First-principles data

According to PBE+D3(BJ), BiSbSeTe2 (R3m) has a lattice constant a of 4.249 Å, a lattice constant c of 29.22 Å, a density of 7.252 g/cm³, a mean distance to the nearest neighbour of 2.988 Å and a mean spacing of the layers of 9.740 Å.

According to PBEsol, As$_\text{Ge}$ (next to 2 Ge and 2 Sn) in Ge$_5$Sn (Imm2) (under +1.6% of biaxial strain in the (100) plane ({110} on the underlying cubic axes), 20% As) has a lattice constant a of 4.098 Å, a lattice constant b of 12.55 Å, a lattice constant c of 5.927 Å, a mean distance from the doped site to its 4 nearest neighbours of 2.608 Å and a change in volume per atom of 0.374 %.

At the PBEsol level, ordered AlP$_{0.75}$As$_{0.25}$ (Pm) shows a lattice constant a of 9.570 Å, a lattice constant b of 3.909 Å, a lattice constant c of 9.573 Å and a β of the conventional cell of 109.5 °.

According to PBE, CoCu$_2$ (I4/mmm) has a lattice constant a of 2.497 Å, a lattice constant c of 11.25 Å, a density of 8.810 g/cm³, a mean distance to the nearest neighbour of 2.497 Å and a shortest distance between two atoms of 2.497 Å.